First-principles data

aqueous [Ir(OH)6]³⁻, octahedral, singlet
functional: ωB97M-V/SMD//B3LYP-D4 with no outer waters
Ir–OH Wiberg bond index: 0.41